Computed values

[r2SCAN molecular dynamics] p(2×2) buckled-dimer model of the bare Si₀.₅Ge₀.₅(100) surface, recoil ejection of Ge from the surface, kick along the outward normal to the Ge atom, which has 3 Ge-Ge and 1 Ge-Si bonds to the surface and lies 1.50 Å below the highest atom, 1.22 nm² cell at 0 K, one trajectory after a recoil of 9.73 eV: sphere-integrated magnetic moment on the Ge after 92.29 fs = 0.45 μ_B, sphere-integrated magnetic moment on the Ge after 112.6 fs = 0.58 μ_B, sphere-integrated magnetic moment on the Ge after 136.05 fs = 0.67 μ_B, sphere-integrated magnetic moment on the Ge after 167.85 fs = 0.72 μ_B, sphere-integrated magnetic moment on the Ge after 199.64 fs = 0.75 μ_B